{"compound": "α-quartz SiO2", "space_group": "P3221", "system": "B on Si's site next to Hf on Si's site, charge -1", "method": "r2SCAN meta-GGA", "remark": "such values missed their lab check", "initial-state O 1s core-level binding energy shift relative to the pristine crystal for an atom 0.7 Å from the defect center [eV]": -2.23, "initial-state O 1s core-level binding energy shift relative to the pristine crystal for an atom 2.0 Å from the defect center [eV]": -1.90, "initial-state O 1s core-level binding energy shift relative to the pristine crystal for an atom 2.5 Å from the defect center [eV]": -1.99, "initial-state O 1s core-level binding energy shift relative to the pristine crystal for an atom 2.6 Å from the defect center [eV]": -1.28, "initial-state O 1s core-level binding energy shift relative to the pristine crystal for an atom 2.7 Å from the defect center [eV]": -1.96, "initial-state O 1s core-level binding energy shift relative to the pristine crystal for an atom 2.9 Å from the defect center [eV]": -1.28}
{"compound": "monoclinic hafnium oxide", "space_group": "#14", "system": "Ag_Hf, charge -3", "method": "r2SCAN meta-GGA", "remark": "such values missed their lab check", "initial-state O 1s core-level binding energy shift relative to the pristine crystal for an atom 3.6 Å from the defect center [eV]": -0.62, "initial-state O 1s core-level binding energy shift relative to the pristine crystal for an atom 4.6 Å from the defect center [eV]": -0.86}